Formula  Symmetry  System  experimental value  Method  Remark  Result
trigonal NiZr<sub>3</sub>Hf<sub>3</sub>Sb<sub>2</sub>  P31m  neutral V<sub>Zr</sub> defect, 27-atom cell  -  DFT (r2SCAN)  -  mean outward NN displacement Δr around the defect -0.023 Å; max. displacement of host atoms 0.082 Å
In<sub>4</sub>ZnCa  -  (110) thin film, about 13 Å thick (on the ordered crystal's own axes), with Li for the outermost Ca  -  HISS  -  work function φ 4.07 eV
La2Sn2O7  Fd-3m  Nb substituting for Sn, 1 in 8  -  DFT-PBEsol  doubtful  total magnetization of the cell 0.333 μ_B; largest on-site spin moment 0.174 μ_B
BaMnFeP2  I-4m2  (100) surface, 5.7 Å film  -  r2SCAN+rVV10  -  net spin moment 1.08 μB per atom
η-Sn<sub>4</sub>Au  Ccce  -  Sn4Au (η, Aea2): formation enthalpy = -38.7 kJ/mol, or -0.0802 eV/atom (273 K)  DFT (LDA)  doubtful: it includes the strain energy of another functional's geometry  heat of formation -0.11 eV atom⁻¹
monoclinic Pt<sub>2</sub>Ca<sub>5</sub>(0 0 1) surface  C2/c  11.2 Å film  -  DFT-PBEsol  -  calculated band gap E<sub>g</sub> 0.00 eV
dreyerite (bismuth orthovanadate)  -  (1 0 0) slab, 3.7 Å film  -  SG4  -  ionization potential (IP) 7.26 eV
orthorhombic ordered AlP<sub>0.4</sub>Sb<sub>0.6</sub>(1 0 0) surface  Imm2  4.2 Å film  -  DFT (r2SCAN)  -  ionization potential (IP) 5.71 eV
rhombohedral CuAg  R-3m  Ni<sub>Cu</sub> defect (site 2 of 3), 20% Ni  -  r2SCAN+rVV10  -  electronic DOS in a window of about ±0.4 eV centered on the Fermi energy 0.407 states/eV per atom; spin polarisation of the electronic states near the Fermi level -25.67 %; total magnetization of the cell 0.449 μ_B; largest on-site spin moment 0.503 μ_B
tetragonal Rh<sub>6</sub>FeNb  P4/mmm  -  -  DFT (r2SCAN)  -  a-axis lattice constant 5.414 Å; length of lattice vector c 3.820 Å
Ge2Bi2Te5  R3m  -  -  r2SCAN+rVV10  -  a-axis lattice constant 4.262 Å; length of lattice vector c 54.33 Å
orthorhombic ordered InP<sub>0.75</sub>As<sub>0.25</sub>  Pmm2  neutral V<sub>In</sub> defect (next to 2 As and 2 P), 32-atom cell, from the pure elements  -  DFT (r2SCAN)  -  formation energy 4.48 eV
La9In3C2  P-3m1  neutral N interstitial, 28-atom cell  -  DFT (r2SCAN)  -  electronic DOS in a window of about ±0.4 eV centered on the Fermi energy 0.616 states/eV per atom
cubic perovskite caesium cadmium fluoride  -  Hg<sub>Cd</sub> defect, 1 in 7  -  BEEF-vdW  doubtful: it includes the strain energy of another functional's geometry  energy of substitution 2.50 eV
tetragonal Cu<sub>2</sub>CoZr(1 0 0) surface  I4/mmm  3.6 Å film  -  DFT (LDA)  -  electronic DOS in a window of about ±0.2 eV centered on the Fermi energy 0.974 states/eV per atom
orthorhombic NiPdY<sub>6</sub>  Pmc2<sub>1</sub>  -  -  DFT (r2SCAN)  -  a-axis lattice constant 9.765 Å; b 6.466 Å; length of lattice vector c 6.925 Å
cubic PdRuYLa(1 1 0) surface  F-43m  7.4 Å film  -  r2SCAN+SOC  -  calculated band gap E<sub>g</sub> 0.00 eV
cubic SnAg<sub>4</sub>La  F-43m  -  -  DFT-PBEsol  -  heat of formation -0.26 eV atom⁻¹
Zr5Ga3  I4/mcm  (101) surface, 11.9 Å film  -  DFT (LDA)  doubtful: it includes the strain energy of another functional's geometry  specific surface energy 1.88 J/m²
monoclinic Pt<sub>3</sub>AgTa  Cm  -  -  SevenNet-0 (machine-learned potential)  -  atomic volume 16.3 Å3/atom
La2Zn6Ge3  P-62m  -  -  hybrid DFT (HSE06)  -  electronic DOS in a window of about ±0.4 eV centered on the Fermi energy 0.119 states/eV per atom
orthorhombic NiCo<sub>2</sub>Mo  Fmmm  -  -  DFT-PBEsol  -  Debye characteristic temperature from elastic data 532.7 K
trigonal Pt<sub>2</sub>Ir  P-3m1  Fe<sub>Ir</sub> defect, 1 in 9  -  SCAN+rVV10  doubtful: it includes the strain energy of another functional's geometry  energy of substitution -1.38 eV
orthorhombic In<sub>2</sub>AgAu<sub>2</sub>(0 1 0) surface  Pmmn  9.3 Å film  -  DFT-PBEsol  -  mean nearest-neighbour distance 2.760 Å; film thickness measured between the outermost atomic centers 7.366 Å; shortest interatomic distance d<sub>min</sub> 2.728 Å
La3Co  Pnma  (100) surface, 10.4 Å film  -  DFT (r2SCAN)  -  mean nearest-neighbour distance 2.614 Å; film thickness measured between the outermost atomic centers 9.499 Å; shortest interatomic distance d<sub>min</sub> 2.243 Å
Si2GeSn  P1  Mg substituting for Sn (next to 4 Si), 1 in 8  -  DFT (LDA)  doubtful: it includes the strain energy of another functional's geometry  energy of substitution 0.27 eV
tetragonal FeYGe(1 0 0) surface  I4/mmm  6.0 Å film  -  hybrid DFT (HSE06)  -  electronic DOS in a window of about ±0.2 eV centered on the Fermi energy 0.435 states/eV per atom; spin polarisation of the electronic states near the Fermi level 28.33 %; largest on-site spin moment 2.818 μ_B
orthorhombic PdNi<sub>4</sub>  Immm  -  -  HSEsol  -  calculated band gap E<sub>g</sub> 0.00 eV
monoclinic indium(II) selenide (InSe)  Cm  -  -  MACE-MPA-0+D3(BJ) (machine-learned potential)  -  atomic volume 30.2 Å3/atom
RuCoSi2  P21  (001) surface, 9.2 Å film  -  DFT (r2SCAN)  -  net spin moment 0.09 μB per atom
trigonal SnNbHfS<sub>6</sub>  P312  -  -  r2SCAN+rVV10  -  electronic DOS in a window of about ±0.2 eV centered on the Fermi energy 0.239 states/eV per atom
HfTiMoCo  F-43m  (110) surface, 4.4 Å film  -  DFT (r2SCAN)  -  work function φ 4.18 eV